Simulation summary

Zn2GeSiP4 [I-4] was studied in optB88-vdW (remark: doubtful), where its electron effective mass equals 0.47 m_0.
Within DFT-LDA, CaPtH4 [Immm] is found to have an electron effective mass of 0.21 m_0.
Within GGA-PBEsol, Cd2MgBe3Se6 [C2] is found to have an electron effective mass of 0.17 m_0.
B4N3P [Cm] was studied in GGA-PBEsol, where its electron effective mass equals 0.34 m_0.
Hg3GeO4 [P1] was studied in DFT-LDA, where its electron effective mass equals 0.60 m_0.
Within r2SCAN+D3(BJ), Y2AsPSe8 [C2] is found to have an electron effective mass of 0.90 m_0.
Within r²SCAN, KSbTe2 [R3m] is found to have an electron effective mass of 0.16 m_0.
Within HISS, Ti2SnPb3O9 [P4mm] is found to have an electron effective mass of 0.51 m_0.
LiAsF6 [C2/m] was studied in GGA-PBEsol, where its electron effective mass equals 1.18 m_0.
Within r2SCAN+D4, ordered Cs0.5Rb0.5CaAs0.5Sb0.5 [P4mm] is found to have an electron effective mass of 0.26 m_0.
Within r²SCAN, ordered NaAlS1.5Te0.5 [C2] is found to have an electron effective mass of 0.32 m_0.
Zn2CaO3 [P31m] was studied in r²SCAN, where its electron effective mass equals 0.27 m_0.
Within vdW-DF3-opt1, BiSbSe2Te [Cm] (remark: doubtful: the gap is so narrow that the bands may be inverted) is found to have an electron effective mass of 0.14 m_0.
ordered CaCd1.5Zn0.5O3 [C2] was studied in HSE, where its electron effective mass equals 0.38 m_0.
AlNaSe2 [R3m] was studied in r²SCAN, where its electron effective mass equals 0.41 m_0.
CdZnSi2P4 [I-4] was studied in DFT-LDA, where its electron effective mass equals 0.45 m_0.
Within r²SCAN, ZrInAgSe3 [P21/m] (remark: doubtful) is found to have an electron effective mass of 1.13 m_0.
Within r²SCAN, BaSrGe [F-43m] is found to have an electron effective mass of 1.10 m_0.
BiZn2SbO6 [R-3] was studied in r²SCAN, where its electron effective mass equals 0.35 m_0.
Within r²SCAN, BePbZn2S4 [I-42m] is found to have an electron effective mass of 0.75 m_0.
KBO2 [I-42d] was studied in SCAN+rVV10, where its electron effective mass equals 0.49 m_0.
ordered InP0.5Sb0.5 [I-42d] was studied in r²SCAN, where its electron effective mass equals 0.03 m_0.
Within GAM, ordered Cs0.5K0.5SbS0.5Se1.5 [P1] (remark: doubtful) is found to have an electron effective mass of 0.61 m_0.
Ca2PdH4 [I4/mmm] was studied in HSE, where its electron effective mass equals 0.24 m_0.